{"compound": "Sr6HfO8", "space_group": "Fm-3m", "method": "the study of doping limits (r²SCAN, against HSE06's band edges)", "depth of the n-type pinning level below the bottom of the conduction band [eV]": -0.24, "Fermi-level limit for hole doping, measured upward from the top of the valence band [eV]": 1.46}
{"compound": "tetragonal Zn₂GeTe₄", "space_group": "I4̄2m", "method": "the study of doping limits (r²SCAN+rVV10, against HSE06's band edges)", "depth of the n-type pinning level below the bottom of the conduction band [eV]": 0.08, "Fermi-level limit for hole doping, measured upward from the top of the valence band [eV]": 0.10}
{"compound": "beta-strontium cyanamide", "method": "the study of doping limits (r²SCAN, against HSE06's band edges)", "depth of the n-type pinning level below the bottom of the conduction band [eV]": -0.56, "Fermi-level limit for hole doping, measured upward from the top of the valence band [eV]": 1.24}
{"compound": "trigonal cadmium metaarsenate", "space_group": "P3̄1m", "method": "the study of doping limits (r²SCAN, against HSE06's band edges)", "depth of the n-type pinning level below the bottom of the conduction band [eV]": -0.40, "Fermi-level limit for hole doping, measured upward from the top of the valence band [eV]": 1.40}
{"compound": "tetragonal SnCa₃Se₄", "space_group": "P4/mmm", "method": "the study of doping limits (r²SCAN+rVV10, against HSE06's band edges)", "depth of the n-type pinning level below the bottom of the conduction band [eV]": 0.50, "Fermi-level limit for hole doping, measured upward from the top of the valence band [eV]": -1.07}
{"compound": "tetragonal tellurium dioxide", "space_group": "P4₃2₁2", "method": "the study of doping limits (r²SCAN+rVV10, against HSE06's band edges)", "depth of the n-type pinning level below the bottom of the conduction band [eV]": 1.06}
{"compound": "zinc-blende aluminium phosphide", "method": "the study of doping limits (r²SCAN, against HSE06's band edges)", "depth of the n-type pinning level below the bottom of the conduction band [eV]": -1.05, "Fermi-level limit for hole doping, measured upward from the top of the valence band [eV]": -0.06, "larger of the n-type and p-type doping limits [eV]": -0.06}
{"compound": "monoclinic Nb₂O₁₃Se₄", "space_group": "Pc", "method": "the study of doping limits (r²SCAN, against HSE06's band edges)", "depth of the n-type pinning level below the bottom of the conduction band [eV]": 0.95}
{"compound": "trigonal MgBi₄Te₇", "space_group": "P3̄m1", "method": "the study of doping limits (r²SCAN+rVV10, against HSE06's band edges)", "depth of the n-type pinning level below the bottom of the conduction band [eV]": 0.302, "Fermi-level limit for hole doping, measured upward from the top of the valence band [eV]": 0.31}
{"compound": "cubic Sc₂SiSe₄", "space_group": "Fd3̄m", "method": "the study of doping limits (r²SCAN+rVV10, against HSE06's band edges)", "depth of the n-type pinning level below the bottom of the conduction band [eV]": 1.32, "Fermi-level limit for hole doping, measured upward from the top of the valence band [eV]": 0.96}
{"compound": "monoclinic calcium metavanadate", "space_group": "C2/m", "method": "the study of doping limits (r²SCAN, against HSE06's band edges)", "depth of the n-type pinning level below the bottom of the conduction band [eV]": 0.45, "Fermi-level limit for hole doping, measured upward from the top of the valence band [eV]": 1.96}
{"compound": "tetragonal GaInAg₂Se₄", "space_group": "I4̄", "method": "the study of doping limits (r²SCAN, against HSE06's band edges)", "depth of the n-type pinning level below the bottom of the conduction band [eV]": -0.03, "Fermi-level limit for hole doping, measured upward from the top of the valence band [eV]": -0.03, "lesser of the p-type doping limit above E_V and the n-type doping limit below E_C [eV]": -0.03}
{"compound": "LiSrSb", "space_group": "Pnma", "method": "the study of doping limits (r²SCAN, against HSE06's band edges)", "depth of the n-type pinning level below the bottom of the conduction band [eV]": -0.38, "Fermi-level limit for hole doping, measured upward from the top of the valence band [eV]": -0.93}
{"compound": "KCu2VSe4", "space_group": "Ama2", "method": "the study of doping limits (r²SCAN, against HSE06's band edges)", "depth of the n-type pinning level below the bottom of the conduction band [eV]": 0.06}
{"compound": "monoclinic In₅CuTe₈", "space_group": "C2", "method": "the study of doping limits (r²SCAN+rVV10, against HSE06's band edges)", "depth of the n-type pinning level below the bottom of the conduction band [eV]": 0.034, "Fermi-level limit for hole doping, measured upward from the top of the valence band [eV]": 0.15}
{"compound": "rhombohedral NdCsTe₂", "space_group": "R3̄m", "method": "the study of doping limits (r²SCAN+rVV10, against HSE06's band edges)", "depth of the n-type pinning level below the bottom of the conduction band [eV]": -0.91, "Fermi-level limit for hole doping, measured upward from the top of the valence band [eV]": -0.44, "lesser of the p-type doping limit above E_V and the n-type doping limit below E_C [eV]": -0.91}
{"compound": "trigonal ordered Mg₀.₁₂₅Cd₀.₈₇₅O", "space_group": "P3m1", "method": "the study of doping limits (r²SCAN, against HSE06's band edges)", "depth of the n-type pinning level below the bottom of the conduction band [eV]": -2.10}
{"compound": "rhombohedral magnesium cyanamide", "space_group": "R3̄m", "method": "the study of doping limits (r²SCAN+rVV10, against HSE06's band edges)", "depth of the n-type pinning level below the bottom of the conduction band [eV]": 0.74, "Fermi-level limit for hole doping, measured upward from the top of the valence band [eV]": 0.98}
{"compound": "tetragonal Ga₂GeTe", "space_group": "I4̄2d", "method": "the study of doping limits (r²SCAN, against HSE06's band edges)", "depth of the n-type pinning level below the bottom of the conduction band [eV]": 0.28, "Fermi-level limit for hole doping, measured upward from the top of the valence band [eV]": -0.15}
{"compound": "BaSiN2", "space_group": "Cmce", "method": "the study of doping limits (r²SCAN, against HSE06's band edges)", "depth of the n-type pinning level below the bottom of the conduction band [eV]": 0.64, "Fermi-level limit for hole doping, measured upward from the top of the valence band [eV]": 0.11, "larger of the n-type and p-type doping limits [eV]": 0.64}
{"compound": "tetragonal ZnCdMg₃₀O₃₂", "space_group": "P4/mmm", "method": "the study of doping limits (r²SCAN, against HSE06's band edges)", "depth of the n-type pinning level below the bottom of the conduction band [eV]": 2.29, "Fermi-level limit for hole doping, measured upward from the top of the valence band [eV]": 0.09}
{"compound": "chalcopyrite zinc germanium arsenide", "space_group": "I4̄2d", "method": "the study of doping limits (r²SCAN+rVV10, against HSE06's band edges)", "depth of the n-type pinning level below the bottom of the conduction band [eV]": 0.13, "Fermi-level limit for hole doping, measured upward from the top of the valence band [eV]": -0.42}
{"compound": "tetragonal BeAg₂SiSe₄", "space_group": "I4̄", "method": "the study of doping limits (r²SCAN, against HSE06's band edges)", "depth of the n-type pinning level below the bottom of the conduction band [eV]": 1.151, "Fermi-level limit for hole doping, measured upward from the top of the valence band [eV]": 0.04}
{"compound": "Sr2AuBi", "space_group": "Fm-3m", "method": "the study of doping limits (r²SCAN+rVV10, against HSE06's band edges)", "depth of the n-type pinning level below the bottom of the conduction band [eV]": -0.31, "Fermi-level limit for hole doping, measured upward from the top of the valence band [eV]": -0.06, "larger of the n-type and p-type doping limits [eV]": -0.06}
{"compound": "monoclinic CdAg₂SiTe₂Se₂", "space_group": "C2", "method": "the study of doping limits (r²SCAN+rVV10, against HSE06's band edges)", "depth of the n-type pinning level below the bottom of the conduction band [eV]": 0.59, "Fermi-level limit for hole doping, measured upward from the top of the valence band [eV]": 0.32}
{"compound": "cubic Pt₂Lu₂O₇", "space_group": "Fd3̄m", "method": "the study of doping limits (r²SCAN, against HSE06's band edges)", "depth of the n-type pinning level below the bottom of the conduction band [eV]": 0.24, "Fermi-level limit for hole doping, measured upward from the top of the valence band [eV]": -0.98, "lesser of the p-type doping limit above E_V and the n-type doping limit below E_C [eV]": -0.98}
{"compound": "Hg3BeSe4", "space_group": "I-42m", "method": "the study of doping limits (r²SCAN, against HSE06's band edges)", "depth of the n-type pinning level below the bottom of the conduction band [eV]": -0.45, "Fermi-level limit for hole doping, measured upward from the top of the valence band [eV]": -0.05}
{"compound": "orthorhombic tantalum(V) nitride", "space_group": "Cmcm", "method": "the study of doping limits (r²SCAN, against HSE06's band edges)", "depth of the n-type pinning level below the bottom of the conduction band [eV]": -0.60, "Fermi-level limit for hole doping, measured upward from the top of the valence band [eV]": 1.38, "lesser of the p-type doping limit above E_V and the n-type doping limit below E_C [eV]": -0.60}
{"compound": "orthorhombic lutetium(III) selenide", "space_group": "Fddd", "method": "the study of doping limits (r²SCAN, against HSE06's band edges)", "depth of the n-type pinning level below the bottom of the conduction band [eV]": -0.97, "Fermi-level limit for hole doping, measured upward from the top of the valence band [eV]": 0.33, "lesser of the p-type doping limit above E_V and the n-type doping limit below E_C [eV]": -0.97}
{"compound": "tetragonal Cu₂AgSbS₄", "space_group": "I4̄2m", "method": "the study of doping limits (r²SCAN, against HSE06's band edges)", "depth of the n-type pinning level below the bottom of the conduction band [eV]": 0.03, "Fermi-level limit for hole doping, measured upward from the top of the valence band [eV]": -0.72}
{"compound": "cubic Mg₆GeO₈", "space_group": "Fm3̄m", "method": "the study of doping limits (r²SCAN, against HSE06's band edges)", "depth of the n-type pinning level below the bottom of the conduction band [eV]": 1.33, "Fermi-level limit for hole doping, measured upward from the top of the valence band [eV]": 2.12}
{"compound": "rhombohedral Ga₄CdSb₄S", "space_group": "R3m", "method": "the study of doping limits (r²SCAN, against HSE06's band edges)", "depth of the n-type pinning level below the bottom of the conduction band [eV]": -0.12, "Fermi-level limit for hole doping, measured upward from the top of the valence band [eV]": -0.62, "larger of the n-type and p-type doping limits [eV]": -0.12}